First-principles data

At the r2SCAN+rVV10 level, an isolated Ta adatom on Pt(111) under 3% biaxial compressive strain (remark: this method missed its lab check on metal adatoms; the program warned about an electronic state) shows an adatom binding energy relative to the free atom (negative = bound) of -7.933 eV.